vdW-DF-C09 predicts that CoCu5Pt4 (001) (space group P-1) (11.3 Å film) (remark: doubtful: it includes the strain energy of another functional's geometry) has a surface formation energy of 2.48 J m⁻².
HSE06 predicts that MgPdY (001) (space group Pnma) (12.8 Å film) (remark: doubtful: it includes the strain energy of another functional's geometry) has a surface formation energy of 1.20 J m⁻².